We ran r2SCAN+rVV10 on a free-standing (100) film of 6 cation layers cut from body-centred tetragonal (P42/mnm) AlN (indexed on a 5.3 × 5.3 × 3.1 Å cell, bare) (remark: not checked against measurements) and found that its effective coordination number (ECN) in cation layer 1 from the surface, top and bottom averaged is 3.4, its effective coordination number (ECN) in cation layer 2 from the surface, top and bottom averaged is 3.9 and its effective coordination number (ECN) in cation layer 3 from the surface, top and bottom averaged is 4.0. We ran RPBE-D3//r2SCAN+rVV10 on SiHMe3 adsorbed on hydroxylated monoclinic HfO2(-111), with 2.3 terminal OH, 2.3 bridging OH and 2.3 H2O per nm² (coverage 0.76 per nm², intact) (remark: not checked against measurements) and found that its adsorption energy (negative if bound) is -0.63 eV. When the first intermediate in the aqueous cleavage of the Si-Si bond of Si(OH)F2-SiH3 (a cluster model of silicon) by HF (3 further explicit waters, etchant at 1 mol/L, associative path; at this point: adduct) is calculated with ωB97M-V/SMD//B3LYP-D4, the Wiberg index of the scissile Si–Si bond to the leaving group is 0.90, the IAO atomic charge at the Si centre is 1.63 e and the leaving Si atom charge (IAO) is 0.30 e. When Na migration by the interstitial mechanism in CuAu-I ordered InGaAs2 (space group P-4m2) (an ordered alloy, path: the lowest for long-range travel within one plane, charge +1) is calculated with DFT (r2SCAN) (remark: not checked against measurements), the migration barrier is 0.80 eV. We ran PBE0-D3(BJ)//ωB97X-D3(BJ) on the gas-phase ion-pair formation e⁻ + MoF5(NHMe) → MoF5⁻ + NHMe⁺ (rearranged) + e⁻ (remark: not checked against measurements) and found that its thermodynamic energy threshold E_thr at 0 K is 5.03 eV. We ran r2SCAN ΔSCF on r2SCAN+rVV10 geometries on a C atom (bonded to H and 2 C) of intact adsorbed MgCp2 on bare Rh(111) slab (coverage 1.01 per nm²) (remark: its lab check passed, but had no case like this; partly dissociated, with a bond stretched by over 18%; at best metastable, as a reacted form is lower) and found that its Fermi-referenced C 1s XPS binding energy calibrated to a single measured peak is 283.98 eV. We ran ωB97M-V//ωB97X-D3(BJ) on the pre-reactive complex for gas-phase ligand exchange between TaF5 and AlH(CH3)2 to form TaHF4 and Al(CH3)2F (singlet) (remark: not checked against measurements) and found that its ΔH(298 K) relative to separated reactants is -106.8 kJ mol⁻¹. We ran a collision-limit estimate on CCSD(T)//PBE0-D3(BJ) with Lindemann falloff on the gas-phase reaction Al(N(CH3)2)2Br → Al(N(CH3)2)(CH3N)Br + CH3 (remark: not checked against measurements) and found that its log10 of an upper bound on the rate constant in s⁻¹ at 300 °C, in 100 Pa of N2 is -13.3. When a Ga atom (neighbours O at 1.85, 1.86, 1.88 and 1.91 Å; nearest metal Ga at 3.00 Å; 4.52 Å from the defect) at an O vacancy (charge +1; the missing O was bonded to 2 Ga and 1 Zn; nearest metals Ga at 1.6 Å, Ga at 1.8 Å, Zn at 2.0 Å, Zn at 3.1 Å and Ga at 3.7 Å) in low-density a-InGaZnO4 (ρ = 5.24 g/cm³) is calculated with DFT (r2SCAN) (remark: a learned potential made the glass; this form is never the stable one in HSE06), the integrated s spin density within the atom's PAW sphere is 0.003 electrons, the p-electron spin moment of the atom within its PAW sphere is 0.004 electrons and the l = 2 spin population in the atom's PAW augmentation sphere is 0.002 electrons. When the reaction AlH(CH3)2Cl* + Rh(CO)2* → Rh(CH3)(CO)2* + AlH(CH3)Cl* on Al/Rh-terminated RhAl(110) is calculated with rev-vdW-DF2 (remark: the barrier may be far too high, as the path may not begin at the reactant's lowest pose), the Al-C bond length in the transition state (breaking bond) is 2.32 Å, the C–Rh distance in the transition state, forming bond is 2.28 Å, the transition-state imaginary-mode wavenumber with immobile slab atoms, sign dropped is 309 1/cm, the net Bader charge of the adsorbate at the transition state is -1.27 e and the ZPE difference between transition state and initial state is 0.01 eV. When Al(CH3CH(CH2)CH3)I adsorbed on Al-terminated θ-CuAl2(001) is calculated with rev-vdW-DF2, the shortest bond between an Al atom of the adsorbate and an Al atom of the surface is 2.60 Å, the minimum bond length from adsorbed-species iodine to surface aluminum is 2.79 Å, the Al–C bond length in the adsorbate is 2.00 Å, the maximum C–C bond distance in the adsorbate is 1.54 Å and the Al–I bond length in the adsorbate is 2.73 Å. We ran r2SCAN+rVV10 on the reaction ZrCl2* + F* + HCl(g) → ZrCl3* + HF(g) at a top Zr atom (originally bonded to 6 F) on β-ZrF4 (100) surface (1.54 nm² cell) (remark: not checked against measurements; a state may be metastable) and found that its ΔE_uptake of the ligand is 0.60 eV. We ran DFT (LDA) on tetragonal (P42/nmc) HfO2 with La on 12.5% of the cation sites and compensating vacancies on 3.12% of the O sites (stress-free, one quasi-random Hf28La4O62 cell) (remark: the same calculation in r2SCAN+rVV10 missed its lab check; the tetragonal cell is distorted, and is tetragonal only on average; nearer to cubic than to tetragonal) and found that its relative energy with respect to the ferroelectric Pca2_1 phase is -25.6 meV per formula unit. When the gas-phase dissociative electron attachment e⁻ + IrMeCl3 → IrMeCl2⁻ + Cl is calculated with B2GP-PLYP-D3(BJ)//ωB97X-D3(BJ) (remark: not checked against measurements), the thermodynamic energy threshold E_thr at 0 K is -0.33 eV. We ran rev-vdW-DF2 on C2H6(ads) → 2 CH3(ads) on TiN(100) with N/Ti termination (remark: this method missed its lab check) and found that its activation energy from the adsorbed reactant is 2.87 eV and its saddle-point energy with respect to the gaseous reactant is 2.62 eV. We ran r2SCAN on r2SCAN+rVV10 geometries on a Cl atom (in ClMoO2; bonded to Mo, and to Ga of the surface) of the adsorbed product of the step MoO2Cl2 → MoO2Cl* + Cl* on bare GaN(10-10) (coverage 1.01 per nm²) (remark: the product may have lower forms) and found that its Bader atomic charge q(Cl) in the electronic ground state is -0.57 e, its q_Bader(Cl) with the core hole (hole charge included) is 0.06 e and its number of electrons gained by the adsorbate on core-hole formation from Bader analysis, which overestimates the charge transfer is 0.35.